First-principles data

Q: What does AMSET without the carriers' screening of phonons (r2SCAN's bands fitted to HSE06's, with spin-orbit coupling) give for Na2Ga2GeS6 [Fdd2, orthorhombic]?
A: The polar optical phonon (POP) fraction of intrinsic electron scattering at 600 K is 90 %, the AMSET n-type PF_best/PF_worst at 600 K and the optimal doping for the best axis is 1.1, the AMSET power factor at 600 K and optimal electron doping along the most favourable axis is 1.2 μW/(cm K²), the n-type electrical conductivity from AMSET at a carrier density of 10¹⁹ cm⁻³ and T = 600 K is 11 S/cm and the μ_e (n = 10¹⁹ cm⁻³, 600 K, AMSET) is 7 cm² V⁻¹ s⁻¹.

Task: estimate the AMSET without the carriers' screening of phonons (r2SCAN's bands fitted to HSE06's, with spin-orbit coupling) result for cerussite (PbCO3).
Answer: polar optical phonon (POP) fraction of intrinsic electron scattering at 600 K 99 %, AMSET n-type PF_best/PF_worst at 600 K and the optimal doping for the best axis 1.9, AMSET power factor at 600 K and optimal electron doping along the most favourable axis 1.2 μW/(cm K²), n-type electrical conductivity from AMSET at a carrier density of 10¹⁹ cm⁻³ and T = 600 K 4 S/cm and μ_e (n = 10¹⁹ cm⁻³, 600 K, AMSET) 3 cm² V⁻¹ s⁻¹

Q: What does AMSET without the carriers' screening of phonons (r2SCAN's bands fitted to HSE06's, with spin-orbit coupling) give for Be2GeSiAs4 [I-4, tetragonal]?
A: The polar optical phonon (POP) fraction of intrinsic electron scattering at 600 K is 97 %, the AMSET n-type PF_best/PF_worst at 600 K and the optimal doping for the best axis is 1.5, the AMSET power factor at 600 K and optimal electron doping along the most favourable axis is 19.4 μW/(cm K²), the n-type electrical conductivity from AMSET at a carrier density of 10¹⁹ cm⁻³ and T = 600 K is 209 S/cm and the μ_e (n = 10¹⁹ cm⁻³, 600 K, AMSET) is 130 cm² V⁻¹ s⁻¹.

Q: What does AMSET without the carriers' screening of phonons (r2SCAN's bands fitted to HSE06's, with spin-orbit coupling) give for Al2GeS [I-42d, tetragonal]?
A: The polar optical phonon (POP) fraction of intrinsic electron scattering at 600 K is 96 %, the AMSET n-type PF_best/PF_worst at 600 K and the optimal doping for the best axis is 1.2, the AMSET power factor at 600 K and optimal electron doping along the most favourable axis is 19.8 μW/(cm K²), the n-type electrical conductivity from AMSET at a carrier density of 10¹⁹ cm⁻³ and T = 600 K is 87 S/cm and the μ_e (n = 10¹⁹ cm⁻³, 600 K, AMSET) is 54 cm² V⁻¹ s⁻¹.

Task: estimate the AMSET without the carriers' screening of phonons (r2SCAN's bands fitted to HSE06's, with spin-orbit coupling) result for chalcopyrite MgSiAs2 [I-42d].
Answer: polar optical phonon (POP) fraction of intrinsic electron scattering at 600 K 94 %, AMSET n-type PF_best/PF_worst at 600 K and the optimal doping for the best axis 1.4, AMSET power factor at 600 K and optimal electron doping along the most favourable axis 19.6 μW/(cm K²), n-type electrical conductivity from AMSET at a carrier density of 10¹⁹ cm⁻³ and T = 600 K 128 S/cm and μ_e (n = 10¹⁹ cm⁻³, 600 K, AMSET) 80 cm² V⁻¹ s⁻¹

Q: What does AMSET without the carriers' screening of phonons (r2SCAN's bands fitted to HSE06's, with spin-orbit coupling) give for Pb2Bi2Te4S [P-3m1, trigonal]?
A: The polar optical phonon (POP) fraction of intrinsic electron scattering at 600 K is 93 %, the AMSET n-type PF_best/PF_worst at 600 K and the optimal doping for the best axis is 1.4, the AMSET power factor at 600 K and optimal electron doping along the most favourable axis is 29.7 μW/(cm K²), the n-type electrical conductivity from AMSET at a carrier density of 10¹⁹ cm⁻³ and T = 600 K is 109 S/cm and the μ_e (n = 10¹⁹ cm⁻³, 600 K, AMSET) is 64 cm² V⁻¹ s⁻¹.

Task: estimate the AMSET without the carriers' screening of phonons (r2SCAN's bands fitted to HSE06's, with spin-orbit coupling) result for Mg2TeSe [R3m, rhombohedral].
Answer: polar optical phonon (POP) fraction of intrinsic electron scattering at 600 K 96 %, AMSET n-type PF_best/PF_worst at 600 K and the optimal doping for the best axis 1.0, AMSET power factor at 600 K and optimal electron doping along the most favourable axis 3.4 μW/(cm K²), n-type electrical conductivity from AMSET at a carrier density of 10¹⁹ cm⁻³ and T = 600 K 76 S/cm and μ_e (n = 10¹⁹ cm⁻³, 600 K, AMSET) 47 cm² V⁻¹ s⁻¹

Q: What does AMSET without the carriers' screening of phonons (r2SCAN's bands fitted to HSE06's, with spin-orbit coupling) give for Cs2PtS2 [Immm]?
A: The polar optical phonon (POP) fraction of intrinsic electron scattering at 600 K is 90 %, the AMSET n-type PF_best/PF_worst at 600 K and the optimal doping for the best axis is 8.9, the AMSET power factor at 600 K and optimal electron doping along the most favourable axis is 22.7 μW/(cm K²), the n-type electrical conductivity from AMSET at a carrier density of 10¹⁹ cm⁻³ and T = 600 K is 3 S/cm and the μ_e (n = 10¹⁹ cm⁻³, 600 K, AMSET) is 2 cm² V⁻¹ s⁻¹.

Q: What does AMSET without the carriers' screening of phonons (r2SCAN's bands fitted to HSE06's, with spin-orbit coupling) give for stannite-type Ag2ZnSnS4?
A: The polar optical phonon (POP) fraction of intrinsic electron scattering at 600 K is 94 %, the AMSET n-type PF_best/PF_worst at 600 K and the optimal doping for the best axis is 1.3, the AMSET power factor at 600 K and optimal electron doping along the most favourable axis is 5.1 μW/(cm K²), the n-type electrical conductivity from AMSET at a carrier density of 10¹⁹ cm⁻³ and T = 600 K is 127 S/cm and the μ_e (n = 10¹⁹ cm⁻³, 600 K, AMSET) is 79 cm² V⁻¹ s⁻¹.

Task: estimate the AMSET without the carriers' screening of phonons (r2SCAN's bands fitted to HSE06's, with spin-orbit coupling) result for MgCd2S3 [Cmc21].
Answer: polar optical phonon (POP) fraction of intrinsic electron scattering at 600 K 94 %, AMSET n-type PF_best/PF_worst at 600 K and the optimal doping for the best axis 1.1, AMSET power factor at 600 K and optimal electron doping along the most favourable axis 3.2 μW/(cm K²), n-type electrical conductivity from AMSET at a carrier density of 10¹⁹ cm⁻³ and T = 600 K 66 S/cm and μ_e (n = 10¹⁹ cm⁻³, 600 K, AMSET) 41 cm² V⁻¹ s⁻¹

Q: What does AMSET without the carriers' screening of phonons (r2SCAN's bands fitted to HSE06's, with spin-orbit coupling) give for stannite CuZn2InSe4?
A: The polar optical phonon (POP) fraction of intrinsic electron scattering at 600 K is 96 %, the AMSET n-type PF_best/PF_worst at 600 K and the optimal doping for the best axis is 1.1, the AMSET power factor at 600 K and optimal electron doping along the most favourable axis is 5.9 μW/(cm K²), the n-type electrical conductivity from AMSET at a carrier density of 10¹⁹ cm⁻³ and T = 600 K is 271 S/cm and the μ_e (n = 10¹⁹ cm⁻³, 600 K, AMSET) is 169 cm² V⁻¹ s⁻¹.

Task: estimate the AMSET without the carriers' screening of phonons (r2SCAN's bands fitted to HSE06's, with spin-orbit coupling) result for SrBi2Te4 [R-3m, rhombohedral].
Answer: polar optical phonon (POP) fraction of intrinsic electron scattering at 600 K 96 %, AMSET n-type PF_best/PF_worst at 600 K and the optimal doping for the best axis 27.9, AMSET power factor at 600 K and optimal electron doping along the most favourable axis 4.7 μW/(cm K²), n-type electrical conductivity from AMSET at a carrier density of 10¹⁹ cm⁻³ and T = 600 K 58 S/cm and μ_e (n = 10¹⁹ cm⁻³, 600 K, AMSET) 36 cm² V⁻¹ s⁻¹

Q: What does AMSET without the carriers' screening of phonons (r2SCAN's bands fitted to HSE06's, with spin-orbit coupling) give for pyrite-type CdSe2 [Pa-3]?
A: The polar optical phonon (POP) fraction of intrinsic electron scattering at 600 K is 95 %, the AMSET n-type PF_best/PF_worst at 600 K and the optimal doping for the best axis is 1.0, the AMSET power factor at 600 K and optimal electron doping along the most favourable axis is 17.7 μW/(cm K²), the n-type electrical conductivity from AMSET at a carrier density of 10¹⁹ cm⁻³ and T = 600 K is 20 S/cm and the μ_e (n = 10¹⁹ cm⁻³, 600 K, AMSET) is 12 cm² V⁻¹ s⁻¹.

Q: What does AMSET without the carriers' screening of phonons (r2SCAN's bands fitted to HSE06's, with spin-orbit coupling) give for tetragonal SiS2 [I-42d, tetragonal]?
A: The polar optical phonon (POP) fraction of intrinsic electron scattering at 600 K is 96 %, the AMSET n-type PF_best/PF_worst at 600 K and the optimal doping for the best axis is 1.7, the AMSET power factor at 600 K and optimal electron doping along the most favourable axis is 19.4 μW/(cm K²), the n-type electrical conductivity from AMSET at a carrier density of 10¹⁹ cm⁻³ and T = 600 K is 30 S/cm and the μ_e (n = 10¹⁹ cm⁻³, 600 K, AMSET) is 19 cm² V⁻¹ s⁻¹.

Task: estimate the AMSET without the carriers' screening of phonons (r2SCAN's bands fitted to HSE06's, with spin-orbit coupling) result for SrCaSn [Pnma, orthorhombic].
Answer: polar optical phonon (POP) fraction of intrinsic electron scattering at 600 K 95 %, AMSET n-type PF_best/PF_worst at 600 K and the optimal doping for the best axis 2.6, AMSET power factor at 600 K and optimal electron doping along the most favourable axis 20.8 μW/(cm K²), n-type electrical conductivity from AMSET at a carrier density of 10¹⁹ cm⁻³ and T = 600 K 89 S/cm and μ_e (n = 10¹⁹ cm⁻³, 600 K, AMSET) 55 cm² V⁻¹ s⁻¹

Q: What does AMSET without the carriers' screening of phonons (r2SCAN's bands fitted to HSE06's, with spin-orbit coupling) give for Y3Au3Sb4 [I-43d, cubic]?
A: The polar optical phonon (POP) fraction of intrinsic electron scattering at 600 K is 94 %, the AMSET n-type PF_best/PF_worst at 600 K and the optimal doping for the best axis is 1.0, the AMSET power factor at 600 K and optimal electron doping along the most favourable axis is 65.2 μW/(cm K²), the n-type electrical conductivity from AMSET at a carrier density of 10¹⁹ cm⁻³ and T = 600 K is 212 S/cm and the μ_e (n = 10¹⁹ cm⁻³, 600 K, AMSET) is 133 cm² V⁻¹ s⁻¹.

Q: What does AMSET without the carriers' screening of phonons (r2SCAN's bands fitted to HSE06's, with spin-orbit coupling) give for Sr3AlO4F [I4/mcm]?
A: The polar optical phonon (POP) fraction of intrinsic electron scattering at 600 K is 99 %, the AMSET n-type PF_best/PF_worst at 600 K and the optimal doping for the best axis is 1.1, the AMSET power factor at 600 K and optimal electron doping along the most favourable axis is 1.2 μW/(cm K²), the n-type electrical conductivity from AMSET at a carrier density of 10¹⁹ cm⁻³ and T = 600 K is 13 S/cm and the μ_e (n = 10¹⁹ cm⁻³, 600 K, AMSET) is 8 cm² V⁻¹ s⁻¹.

Task: estimate the AMSET without the carriers' screening of phonons (r2SCAN's bands fitted to HSE06's, with spin-orbit coupling) result for Ag2CdSiSeS3 [Cm, monoclinic].
Answer: polar optical phonon (POP) fraction of intrinsic electron scattering at 600 K 93 %, AMSET n-type PF_best/PF_worst at 600 K and the optimal doping for the best axis 1.3, AMSET power factor at 600 K and optimal electron doping along the most favourable axis 4.2 μW/(cm K²), n-type electrical conductivity from AMSET at a carrier density of 10¹⁹ cm⁻³ and T = 600 K 86 S/cm and μ_e (n = 10¹⁹ cm⁻³, 600 K, AMSET) 54 cm² V⁻¹ s⁻¹

Task: estimate the AMSET without the carriers' screening of phonons (r2SCAN's bands fitted to HSE06's, with spin-orbit coupling) result for InTe [P63/mmc].
Answer: polar optical phonon (POP) fraction of intrinsic electron scattering at 600 K 92 %, AMSET n-type PF_best/PF_worst at 600 K and the optimal doping for the best axis 1.3, AMSET power factor at 600 K and optimal electron doping along the most favourable axis 28.4 μW/(cm K²), n-type electrical conductivity from AMSET at a carrier density of 10¹⁹ cm⁻³ and T = 600 K 128 S/cm and μ_e (n = 10¹⁹ cm⁻³, 600 K, AMSET) 80 cm² V⁻¹ s⁻¹

Task: estimate the AMSET without the carriers' screening of phonons (r2SCAN's bands fitted to HSE06's, with spin-orbit coupling) result for defect chalcopyrite HgGa2S4.
Answer: polar optical phonon (POP) fraction of intrinsic electron scattering at 600 K 96 %, AMSET n-type PF_best/PF_worst at 600 K and the optimal doping for the best axis 1.4, AMSET power factor at 600 K and optimal electron doping along the most favourable axis 3.2 μW/(cm K²), n-type electrical conductivity from AMSET at a carrier density of 10¹⁹ cm⁻³ and T = 600 K 61 S/cm and μ_e (n = 10¹⁹ cm⁻³, 600 K, AMSET) 38 cm² V⁻¹ s⁻¹

Task: estimate the AMSET without the carriers' screening of phonons (r2SCAN's bands fitted to HSE06's, with spin-orbit coupling) result for Cd3Te2S [P3m1].
Answer: polar optical phonon (POP) fraction of intrinsic electron scattering at 600 K 97 %, AMSET n-type PF_best/PF_worst at 600 K and the optimal doping for the best axis 1.1, AMSET power factor at 600 K and optimal electron doping along the most favourable axis 3.9 μW/(cm K²), n-type electrical conductivity from AMSET at a carrier density of 10¹⁹ cm⁻³ and T = 600 K 160 S/cm and μ_e (n = 10¹⁹ cm⁻³, 600 K, AMSET) 100 cm² V⁻¹ s⁻¹

Q: What does AMSET without the carriers' screening of phonons (r2SCAN's bands fitted to HSE06's, with spin-orbit coupling) give for Ag2InGaSe4 [I-4, tetragonal]?
A: The polar optical phonon (POP) fraction of intrinsic electron scattering at 600 K is 94 %, the AMSET n-type PF_best/PF_worst at 600 K and the optimal doping for the best axis is 1.0, the AMSET power factor at 600 K and optimal electron doping along the most favourable axis is 5.2 μW/(cm K²), the n-type electrical conductivity from AMSET at a carrier density of 10¹⁹ cm⁻³ and T = 600 K is 264 S/cm and the μ_e (n = 10¹⁹ cm⁻³, 600 K, AMSET) is 165 cm² V⁻¹ s⁻¹.

Q: What does AMSET without the carriers' screening of phonons (r2SCAN's bands fitted to HSE06's, with spin-orbit coupling) give for Zn5Te4S [Imm2, orthorhombic]?
A: The polar optical phonon (POP) fraction of intrinsic electron scattering at 600 K is 96 %, the AMSET n-type PF_best/PF_worst at 600 K and the optimal doping for the best axis is 1.3, the AMSET power factor at 600 K and optimal electron doping along the most favourable axis is 5.2 μW/(cm K²), the n-type electrical conductivity from AMSET at a carrier density of 10¹⁹ cm⁻³ and T = 600 K is 171 S/cm and the μ_e (n = 10¹⁹ cm⁻³, 600 K, AMSET) is 107 cm² V⁻¹ s⁻¹.

Q: What does AMSET without the carriers' screening of phonons (r2SCAN's bands fitted to HSE06's, with spin-orbit coupling) give for Rb3SeS2 [P-62m, hexagonal]?
A: The polar optical phonon (POP) fraction of intrinsic electron scattering at 600 K is 95 %, the AMSET n-type PF_best/PF_worst at 600 K and the optimal doping for the best axis is 1000, the AMSET power factor at 600 K and optimal electron doping along the most favourable axis is 18.0 μW/(cm K²), the n-type electrical conductivity from AMSET at a carrier density of 10¹⁹ cm⁻³ and T = 600 K is 8 S/cm and the μ_e (n = 10¹⁹ cm⁻³, 600 K, AMSET) is 5 cm² V⁻¹ s⁻¹.